Formula  Space group  Theory  Result
tetragonal Y4GeBi2  No. 122  r2SCAN+rVV10  net spin moment 0.3 μ_B/atom
orthorhombic Pd8AuAl2  No. 71  r2SCAN  minimum Pd–Al interatomic distance 2.55 Å; nearest-neighbour spacing d(Pd–Pd) 2.67 Å; minimum Pd–Au interatomic distance 2.74 Å
tetragonal ScTa4Mn5  No. 123  r2SCAN  interband ε_2 at 0.5 eV 49; interband ε_2 at 0.75 eV 38; interband ε_2 at 1 eV 27; interband ε_2 at 1.25 eV 25; interband ε_2 at 1.5 eV 25; interband ε_2 at 2 eV 27
cubic CrCu7  No. 225  r2SCAN  magnetic moment on the chromium atom 3.39 Bohr magnetons